First-principles data

Gd3GaC (gadolinium gallium carbide) (space group Pm-3m) by PBEsol → formation energy from the elements -0.43 eV atom⁻¹